C2H7N3O2 (P-1), -2.4% biaxial strain in the (010) plane by rVV10 => electron effective mass 3.43 m_e
Sb1 Sc1 Se1 Te2 (R3m) by rVV10 => bulk modulus 38 GPa
Mg6MnAs2 (P3) by r²SCAN+SOC => magnetic moment 0.41 μB/atom
Ni5 Rh4 Ru2 (P-1) by HSE06 => volume 12.2 Å³/atom
Cd6 Se5 Sn1 Te2 (R3m) by PBEsol (remark: doubtful: the gap is so narrow that the bands may be inverted) => electron effective mass 0.08 m_e
S2 Te4 V3 (P3m1), spins ferromagnetic by HSE06 => largest spin moment on one atom 1.473 μB
S6 Se4 Sn3 V2 (P3m1), +2% uniaxial strain along [11-20] by rev-vdW-DF2 => spin polarisation near the Fermi level 68.26 %, largest spin moment on one atom 1.216 μB, energy relative to the unstrained cell 2.317 meV/atom, uniaxial stress, positive in tension 1.641 GPa
Fe1 Ga1 Ni1 Ti1 (F-43m) by PET-OMat-S (machine-learned potential) (remark: not the ground state) => bulk modulus 168 GPa